We ran HSE06 ΔSCF on r2SCAN geometries on an In atom (with a share of the trapped electrons; neighbours O at 2.14, 2.20, 2.22 and 2.35 Å; nearest metal In at 2.92 Å; 1.78 Å from the defect) at an O vacancy with one H 2.1 Å away (charge -1; as H on metal; the missing O was bonded to 3 In and 1 Zn; the metals nearest to the vacant site are In at 1.6 Å, In at 1.8 Å, Zn at 2.4 Å, In at 2.8 Å and In at 3.5 Å) in amorphous mixed oxide of indium, gallium and zinc in the atomic proportions 10:1:1 (remark: not checked against measurements; a learned potential made the glass; it may ionize in a larger cell; metals trap two of the electrons, and in HSE06 such forms are almost never as stable as charge +1; without the cell's charged background, about 0.2 eV higher per unit of positive charge) and found that its In 3d core-level shift (CLS) from the mean In binding energy in the pristine film is -0.28 eV.

We ran r2SCAN ΔSCF on an In atom (with a share of the trapped electrons; neighbours O at 2.18, 2.24, 2.29 and 2.33 Å; nearest metal In at 3.00 Å; 2.67 Å from the defect) at an O vacancy holding one H (charge -1; as H on metal; the missing O was bonded to 3 In and 1 Ga; nearest metals In at 2.1 Å, In at 2.2 Å, Ga at 2.5 Å, In at 2.7 Å and In at 3.6 Å) in amorphous In-Ga oxide (In:Ga = 3:1) (remark: not checked against measurements; a learned potential made the glass; it may ionize in a larger cell; metals trap two of the electrons, and in HSE06 such forms are almost never as stable as charge +1; without the cell's charged background, about 0.2 eV higher per unit of positive charge) and found that its In 3d core-level shift (CLS) from the mean In binding energy in the pristine film is -0.64 eV.

When an In atom (neighbours O at 2.15, 2.18, 2.18 and 2.25 Å; H at 1.68 Å; nearest metal Ga at 2.84 Å; 1.68 Å from the defect) at an O vacancy holding one H (charge -1; as H on metal; the missing O was bonded to 1 In and 2 Ga; nearest metals Ga at 1.4 Å, Ga at 1.6 Å, In at 2.4 Å, Ga at 2.8 Å and Ga at 3.4 Å) in amorphous In-Ga mixed oxide with a molar In-to-Ga ratio of 1:5 is calculated with HSE06 ΔSCF on r2SCAN geometries (remark: not checked against measurements; a learned potential made the glass; metals trap two of the electrons, and in HSE06 such forms are almost never as stable as charge +1; without the cell's charged background, about 0.2 eV higher per unit of positive charge), the In 3d core-level shift (CLS) from the mean In binding energy in the pristine film is -0.28 eV.

When an In atom (with a share of the trapped electrons; neighbours O at 2.08, 2.08, 2.19 and 2.25 Å; nearest metal In at 2.88 Å; 1.7 Å from the defect) at an O vacancy (charge 0; the missing O was bonded to 4 In; nearest metals In at 1.7 Å, In at 2.2 Å, In at 2.3 Å, In at 2.6 Å and In at 3.8 Å) in non-crystalline In2O3 is calculated with LAK ΔSCF on r2SCAN geometries (remark: not checked against measurements; a learned potential made the glass; it may ionize in a larger cell; includes a lasting rearrangement of the glass), the In 3d core-level shift (CLS) from the mean In binding energy in the pristine film is -0.56 eV.

When an In atom (bonded to 5 O at 2.03 to 2.26 Å; 3.2 Å from the defect's centre; 0.2 Å into the amorphous InGaZnO4 from the interface) at an O vacancy (charge +2; 1.9 Å into the amorphous HfO2 from the interface) in a stack of a-HfO2-coated a-InGaZnO4 is calculated with HSE06 ΔSCF (remark: atoms' shifts narrowly missed their lab check; one small model of the interface; includes a wider rearrangement of the stack; atoms move off their sites; the defect has rebonded away from its first site), the In 3d binding energy shift with respect to the same atom without the defect is 0.13 eV.

When a metal with a share of the trapped electrons at interstitial H (charge -1; with two electrons trapped on metals) in amorphous In-Zn oxide (In:Zn = 2:1) is calculated with HSE06 ΔSCF on r2SCAN geometries (remark: not checked against measurements; a learned potential made the glass; without the cell's charged background, about 0.2 eV higher per unit of positive charge; most sites may ionize in a larger cell; some sites aren't minima in HSE06; most sites include a lasting rearrangement of the glass; most sites are probably less stable than at charge +1), the avg. ΔBE(In 3d) (49 In sites, vs. mean In BE of the defect-free film) is -0.42 eV, the minimum In 3d core-level binding-energy shift over 49 In sites (relative to the In mean in the defect-free film) is -1.25 eV, the In 3d core-level binding energy shift relative to the In average in the defect-free film (maximum over 49 sites where the atom is In) is 0.14 eV, the In 3d core-level shift (CLS) averaged over the 10 sites with 3 O as bonded neighbours and referenced to the mean In binding energy in the defect-free film is -0.25 eV, the In 3d core-level shift (CLS) averaged over the 32 sites with 4 O as bonded neighbours and referenced to the mean In binding energy in the defect-free film is -0.44 eV and the In 3d core-level shift (CLS) averaged over the 7 sites with 5 O as bonded neighbours and referenced to the mean In binding energy in the defect-free film is -0.56 eV.

When an In atom (with a share of the trapped electrons; neighbours O at 2.07, 2.15, 2.31 and 2.58 Å; nearest metal In at 2.67 Å; 2.65 Å from the defect) at interstitial H (charge -1; as a hydroxyl; nearest metals In at 2.6 Å, Zn at 2.6 Å, In at 2.6 Å, In at 2.9 Å and Zn at 2.9 Å) in amorphous In-Zn mixed oxide with a molar In-to-Zn ratio of 1:1 is calculated with HSE06 ΔSCF on r2SCAN geometries (remark: not checked against measurements; a learned potential made the glass; metals trap two of the electrons, and in HSE06 such forms are almost never as stable as charge +1; includes a lasting rearrangement of the glass; without the cell's charged background, about 0.2 eV higher per unit of positive charge), the In 3d core-level shift (CLS) from the mean In binding energy in the pristine film is -0.09 eV.

We ran LAK ΔSCF on r2SCAN geometries on an In atom (with a share of the trapped electrons; neighbours O at 2.19, 2.21, 2.26, 2.29 and 2.44 Å; nearest metal Ga at 2.58 Å; 2.74 Å from the defect) at interstitial H (charge -1; as a hydroxyl; nearest metals Ga at 2.4 Å, In at 2.7 Å, Ga at 2.8 Å, Ga at 3.1 Å and Ga at 3.2 Å) in amorphous In-Ga mixed oxide with a molar In-to-Ga ratio of 1:2 (remark: not checked against measurements; a learned potential made the glass; metals trap two of the electrons, and in HSE06 such forms are almost never as stable as charge +1; includes a lasting rearrangement of the glass; without the cell's charged background, about 0.2 eV higher per unit of positive charge) and found that its In 3d core-level shift (CLS) from the mean In binding energy in the pristine film is -0.46 eV.

We ran LAK ΔSCF on r2SCAN geometries on an In atom (neighbours O at 2.06, 2.08, 2.09, 2.19 and 2.41 Å; nearest metal Ga at 2.88 Å) in amorphous mixed oxide of indium, gallium and zinc in the atomic proportions 1:1:2 (pristine structure from quench run 8) (remark: not checked against measurements; a learned potential made the glass) and found that its In 3d core-level shift (CLS) from the mean In binding energy in the pristine film is 0.27 eV.

When an In atom (neighbours O at 2.03, 2.10, 2.10, 2.29 and 2.36 Å; nearest metal Zn at 3.08 Å; 2.25 Å from the defect) at an O vacancy (charge +2; the missing O was bonded to 1 In and 1 Ga; nearest metals In at 2.3 Å, Zn at 2.9 Å, Ga at 3.1 Å, In at 3.2 Å and In at 3.3 Å) in amorphous InGaZnO4 quenched at 3 K/ps is calculated with r2SCAN ΔSCF (remark: not checked against measurements; a learned potential made the glass; includes a lasting rearrangement of the glass; without the cell's charged background, about 0.2 eV higher per unit of positive charge), the In 3d core-level shift (CLS) from the mean In binding energy in the pristine film is 0.65 eV.

We ran r2SCAN ΔSCF on an In atom (with a share of the trapped electrons; neighbours O at 2.15, 2.17, 2.18 and 2.23 Å; nearest metal In at 2.96 Å; 3.28 Å from the defect) at interstitial H (charge -1; as a hydroxyl; nearest metals Ga at 2.4 Å, In at 2.5 Å, In at 2.6 Å, Ga at 3.1 Å and In at 3.2 Å) in amorphous In-Ga mixed oxide with a molar In-to-Ga ratio of 1:1 (remark: not checked against measurements; a learned potential made the glass; metals trap two of the electrons, and in HSE06 such forms are almost never as stable as charge +1; includes a lasting rearrangement of the glass; without the cell's charged background, about 0.2 eV higher per unit of positive charge) and found that its In 3d core-level shift (CLS) from the mean In binding energy in the pristine film is 0.08 eV.